{"formula": "rutile TiO2", "sg": "P42/mnm", "case": "Pt on Ti's site, charge -1, spin 1/2, about D2h symmetry, nucleus: Ti with 6 O at 1.91 to 2.01 Å, 2.95 Å from the atom with the most spin, mean of 2 alike", "xc": "PBEsol on HSE06 geometries", "remark": "hardly checked against measurements for such a metal; much of the isotropic part may be the PAW potential's error; the orbital term is left out, and may be large", "isotropic ⁴⁷Ti hyperfine coupling a [MHz]": 0.83}